Ho2Zn(SO4)2(TeO3)2 (P-1, triclinic), (001) surface plane, outermost layer a half-occupied layer of Zn, subsurface O, from the bulk band edges | r²SCAN (remark: 4f levels left out) | valence band maximum below the vacuum level: 6.52 eV
Ca2MgIr4Ge3 (P-4m2, tetragonal), (101) surface plane, outermost layer a half-occupied layer of Ca, subsurface MgIr | r²SCAN | E_vac − E_F: 3.17 eV
α-quartz SiO2, chromium diffusing interstitially, q = 0, unpaired electrons: 4 | r²SCAN (remark: this method missed its lab check) | migration barrier along [0 0 1]: 0.98 eV
YCo3O6 (C2/m, monoclinic) | r²SCAN | volume per atom: 10.7 Å³ per atom
Sb2S6O21 (P-1), Te on Sb's site, site 2i at 0.24 0.08 0.74 | r2SCAN+rVV10 with HSE06 band edges | (+1/0) defect level above the top of the valence band: 3.15 eV | donor ionization energy (+1/0): 2.83 eV | acceptor ionization energy (0/-1): 3.23 eV | (0/-1) defect level below the bottom of the conduction band: 2.75 eV
Zr6CuBi2 (P-62m, hexagonal), neutral vacant copper site, copper-rich environment | r²SCAN | defect formation energy: 1.27 eV
Sr2Cr3O8 (P-1, triclinic), (010) surface plane, outermost layer O, subsurface O and Sr, from the bulk band edges | HSE06 | valence band maximum below the vacuum level: 5.57 eV
Bi5Ga3Cl12 (R-3c, rhombohedral), (0001) surface plane, outermost layer Bi, subsurface 3 Cl | r2SCAN+rVV10 | out-of-plane displacement of outer bismuth atoms (positive away from the slab centre): -0.21 Å
Mg2C3 (Pnnm, orthorhombic), vacant carbon site, on the 4g position, fractional coordinates 0.21, 0.88, 0 | r2SCAN with HSE06 band edges | unpaired-electron count n_unp at a net charge of +2: 0.00 | unpaired-electron count n_unp at a net charge of +1: 1 | unpaired-electron count n_unp at a net charge of 0: 0.00
GdPd2Si (Pnma, orthorhombic), (101) surface plane, outermost layer Gd, subsurface Gd and Pd2Si | r²SCAN | mean tensile surface stress (τ_11 + τ_22)/2: 1.0 N/m
ordered In0.5Ga0.5N (Pmc21, orthorhombic), substitutional magnesium on the gallium site | r2SCAN with HSE06 band edges | acceptor ionization energy (0/-1): 0.05 eV | (0/-1) defect level below the bottom of the conduction band: 1.54 eV
ordered Cd0.2Zn0.8Se0.8S0.2 (Imm2, orthorhombic), vacant zinc site, Wyckoff position 4d (0, 0.2, 0.02), growth conditions most favorable for the defect | r2SCAN with HSE06 band edges (remark: further charges may be stable) | charge-state +2 formation energy (E_F at the VB maximum): 1.48 eV | charge-state 0 formation energy (E_F at the VB maximum): 2.23 eV | charge-state -1 formation energy (E_F at the VB maximum): 2.53 eV | charge-state -2 formation energy (E_F at the VB maximum): 3.61 eV
Rb2PtC2 (P-3m1, trigonal), (10-10) surface plane, outermost layer Rb, subsurface PtC2 | r²SCAN (remark: The ionisation energy lies outside the usual range, so it may be wrong) | out-of-plane displacement of outer rubidium atoms (positive away from the slab centre): -0.14 Å
OsTe2 (Pnnm, orthorhombic), substitutional arsenic on the tellurium site | r2SCAN with HSE06 band edges | FWHM at 300 K of the luminescence from electron capture by a centre of charge 0: 0.26 eV
BiCuO2 (P21/m, monoclinic), substitutional praseodymium on the bismuth site, at the allowed chemical potentials that minimize its formation energy | r2SCAN+rVV10 with HSE06 band edges | energy of defect formation with the Fermi level at the gap centre: 0.44 eV
Sr3Al2P4 (C2/c, monoclinic), substitutional carbon on the phosphorus site, Wyckoff position 8f (0.16, 0.08, 0.58), at the chemical potential limit most favorable to the defect | r2SCAN with HSE06 band edges | energy of defect formation with the Fermi level at the gap centre: 1.80 eV
Li2CN2 (I4/mmm), Cu on Li's site | r2SCAN with HSE06 band edges | zero-phonon line for electron capture in charge state +1: 3.03 eV | structural relaxation energy after a defect of charge +1 captures an electron: 0.67 eV | mean phonon energy E_ph for capture of an electron by the +1 charge state: 118 meV | lower-bound Huang-Rhys factor for capture of an electron by the defect with charge +1: 5.7 | classical barrier height E_b for radiationless electron capture at defect charge +1: 2.07 eV | PL band maximum ħω_max for radiative capture of a CBM electron in charge state +1: 2.35 eV
MgGa2F6 (C2/c, monoclinic), (31-1) surface plane, outermost layer a half-occupied layer of F, subsurface F, a half-occupied layer of F and F, from the bulk band edges | r²SCAN | valence band maximum below the vacuum level: 8.42 eV
hexagonal CsCdBr3, cadmium-on-cesium antisite defect | HSE06 | (+1/0) defect level above the top of the valence band: 2.49 eV | donor ionization energy (+1/0): 1.63 eV | acceptor ionization energy (0/-1): 2.56 eV | (0/-1) defect level below the bottom of the conduction band: 1.56 eV
ordered Sr0.5Ca0.5Se (P4/nmm, tetragonal), vacant strontium site | r2SCAN+rVV10 with HSE06 band edges | zero-phonon line for electron capture in charge state -1: 2.00 eV
MgSn(BO3)2 (R-3, rhombohedral), substitutional aluminum on the tin site | r2SCAN with HSE06 band edges (remark: further charges may be stable) | acceptor ionization energy (0/-1): 1.78 eV | (0/-1) defect level below the bottom of the conduction band: 4.06 eV
zinc-blende InP, chromium diffusing interstitially, q = +1, unpaired electrons: 5 | RPA+ on HSE06's orbitals | E_m (3D): 0.71 eV
Ag2VF6 (P42/mnm, tetragonal), (001) surface plane, outermost layer Ag, subsurface 2 F, from the bulk band edges | r2SCAN+U | electron affinity χ: 4.69 eV
Nb2VS6 (C2/m, monoclinic) | r2SCAN+rVV10 | nearest-neighbour bond length d(Nb–S): 2.33 Å | nearest-neighbour bond length d(V–S): 2.42 Å
TaMn2B4 (Immm, orthorhombic), neutral vacant boron site, 4i site at (0, 0, 0.43), B-rich conditions | r²SCAN | formation energy of the unrelaxed defect: 1.44 eV | total moment difference (final − initial): 0.7 μB
ordered Mg0.25Zn0.75S (I-42m, tetragonal), substitutional lithium on the zinc site, Wyckoff position 4d (0, 0.5, 0.25), growth conditions most favorable for the defect | r2SCAN with HSE06 band edges (remark: further charges may be stable) | charge-state +1 formation energy (E_F at the VB maximum): 1.25 eV | charge-state 0 formation energy (E_F at the VB maximum): 1.17 eV | charge-state -1 formation energy (E_F at the VB maximum): 1.75 eV
Nb2Si (Pnma, orthorhombic), (100) surface plane, outermost layer a half-occupied layer of Si, subsurface Nb | r²SCAN | surface energy per unit area: 2.69 J m-2
LaPdGa (Pnma), (001) surface, ending in La over Pd | r²SCAN | surface energy per unit area: 1.33 J m-2
Mn5(TeO3)4Cl2 (P21/c, monoclinic) | r2SCAN+U+rVV10 | net magnetization: 0.22 μB per atom
LaTaO4 (C2/c), (010) surface, ending in 2 O over La, from the bulk band edges | HSE06 | electron affinity χ: 2.21 eV
ScV2Al20 (Fd-3m, cubic), (100) surface plane, outermost layer 4 Al, subsurface Al | r²SCAN | E_vac − E_F: 4.32 eV
orthorhombic BaSi2 (Pnma), (010) surface, ending in Si over Ba2Si2 | r²SCAN | surface energy per unit area: 0.54 J m-2